{"formula": "zinc blende SiC", "case": "Co incorporated on the C sublattice, +2 charge state, spin 1/2, Co relaxed to an interstitial-like position next to its vacated site", "xc": "DFT (r2SCAN)", "remark": "rough, as a distortion around the defect is nearly unstable", "stretching force constant between Co and C (the 2 nearest C among the neighbors of Co and of its starting site) [eV/Å²]": 4.7, "stretching force constant between Co and Si (the nearest Si among the neighbors of Co and of its starting site) [eV/Å²]": 10.4, "stretching force constant between Co and Si (the 2nd to 3rd nearest Si among the neighbors of Co and of its starting site) [eV/Å²]": 11.9, "stretching force constant between Co and C (the 3rd nearest C among the neighbors of Co and of its starting site) [eV/Å²]": 4.9, "stretching force constant between Co and Si (the 4th nearest Si among the neighbors of Co and of its starting site) [eV/Å²]": -2.1}